Simulation summary

DFT-PBE predicts that C3Si in R3m has an E_f of 0.42 eV atom⁻¹.